| Compound | Symmetry | System | Functional | Remark | Result |
|---|---|---|---|---|---|
| 4H-SiC | P63mc | Pd on Si's site, 4H polytype, charge -2, spin 1, on the hexagonal site of Si, about C3v symmetry, nucleus: C with 3 Si at 1.80 Å and 1 Pd at 2.14 Å, 2.14 Å from the atom with the most spin | HSE06 hybrid DFT | the ground state is unsure | principal ¹³C hyperfine value (smallest in size) -3.54 MHz; principal ¹³C hyperfine value (middle in size) -3.54 MHz; principal ¹³C hyperfine value (largest in size) -4.86 MHz; core-polarization part of the isotropic ¹³C hyperfine coupling -0.74 MHz |
| (2×1)-reconstructed Si(100) surface with each dimer atom capped by a single Cl | - | etch step (*Si)SiCl3 + H2O(g) → *SiH + SiCl3(OH)(g) (H2O breaking the last Si-Si back bond; once the site has reacted with 2 Cl2), 1.18 nm² cell | r²SCAN+rVV10 | includes the strain of a crowded layer; may include the relief of strain in an etched pit | zero-point correction to the reaction energy (from the separated reactants to the separated products) 0.00 eV |
| fluorine-terminated (101) surface of α-cristobalite SiO$_2$ with 4.9 F atoms/nm² | - | C atom (in CF2; bonded to 2 F, and to F and Si of the surface) of reacted CF2 (turned into CF3 (with F from the slab, on Si)), coverage 0.61 per nm² | PBEsol ΔSCF on r²SCAN+rVV10 geometries | its lab check passed, but had no case like this; other products may be lower | core-level C 1s binding energy (from the vacuum level of the adsorbate-free surface, calibrated to one measured line) 297.43 eV |
| Ti$_2$CN | I4$_1$/amd, no. 141 | B$_{\mathrm{i}}$ migration, in the fastest direction, within the (001) plane | r²SCAN + harmonic transition-state theory | not checked against measurements; most of the impurity would be trapped at vacancies, so a measured diffusivity would be lower | log10 of the diffusivity in m²/s (100 °C) -21.9; log10 of the diffusivity in m²/s (400 °C) -15.2; log10 of the diffusivity in m²/s (800 °C) -12.0; activation energy of diffusion (Arrhenius slope at 400 °C) 1.12 eV; log10 of the diffusion prefactor D0 in m²/s (400 °C) -6.8 |
| hafnon (HfSiO$_4$) | - | Fe$_{\mathrm{Hf}}$, charge -2, spin 2, about D2d symmetry, nucleus: Si with 4 O at 1.60 to 1.64 Å, 3.6 Å from the atom with the most spin, mean of 4 alike | PBEsol on HSE06 geometries | the isotropic part lacks core polarization | isotropic ²⁹Si hyperfine coupling a -3.51 MHz; axial ²⁹Si hyperfine coupling b (A∥ = a + 2b) -0.49 MHz |
| aqueous cleavage of the Si-Ge bond of Si(OH)2-Ge on an edge of a ten-atom cage cut from silicon and capped with H, as on a (100) face, with Si elsewhere (a cluster model of SiGe) by water | - | 3 further explicit waters, in pure water, associative path | PBE0-D3(BJ)/SMD//B3LYP-D4 | this method missed its lab check; the change with temperature is unreliable; ωB97M-V's barriers for Ge and SiGe are far above those from measured etch rates | log10 of the Eyring rate per bond in s⁻¹ (80 °C, in pure water) 4.1; log10 of the Eyring rate per bond in s⁻¹ (160 °C, in pure water) 4.2 |
| cluster of 5 Pd atoms on pristine, unpassivated wurtzite ZnO(10$\bar{1}$0) | - | unreacted with the surface | r²SCAN+rVV10 | this method missed its lab check; the flat form isn't level | energy of the heaped or upright form less the flat-lying form -0.18 eV |
| reaction Al(EtCp)(CH3)2* → Al(CH3)2* + (EtCp)* on Al-terminated NiAl(100) | - | - | RPBE//rev-vdW-DF2 | an adsorbate's ring lies on the surface, and has nearly left its metal; no saddle, as the path falls straight to the products; the top lies below the separated reactants or products | energy of the proposed path's top above the adsorbed reactant -0.03 eV |
| rhombohedral Bi$_2$Se$_3$ | - | C$_{\mathrm{Se}}$, on the 6c site with 3 Bi neighbours at a mean 2.85 Å | r²SCAN+rVV10 | - | unpaired electrons (charge -1) 1; unpaired electrons (charge -2) 0.0 |
| the gas-phase ligand exchange Rh(acac)(cod) + SiH3N(CH3)2 → Rh(N(CH3)2)(cod) + SiH3OC(CH3)(CHC(CH3)(O)) | - | acac: acetylacetonate, cod: 1,5-cyclooctadiene | r²SCAN-D4//ωB97X-D3(BJ) | not checked against measurements | reaction enthalpy at 298 K 160.8 kJ/mol |
| an extra Sn atom in amorphous Ta2O5 | - | charge +2, Fermi level at mid-gap, mean over cells' lowest sites | HSE06 on r²SCAN geometries | not checked against measurements; a learned potential made the glass; the glass settled further in some cells | solution energy (against a free Sn atom) -4.56 eV |
| Cl-covered Ta(110) at a coverage of 19.6 Cl atoms/nm², starting from the clean surface | - | 0.92 nm² cell | r²SCAN+rVV10 | a rebuilt layer, which a real surface needn't reach; this method missed its lab check on level shifts | work function 4.93 eV; change in work function from the unmodified surface -0.01 eV |